Simulation summary

hexagonal Pd-Al-Sn compound Pd6AlSn2 (10-10) (P-62m, hexagonal), 12.1 Å film
functional: r2SCAN meta-GGA
remark: doubtful
work function φ: 4.64 eV

tetragonal Hf4SiP (101) (P4/mcc, tetragonal), 8.1 Å film
functional: HSE06 hybrid DFT
work function φ: 3.35 eV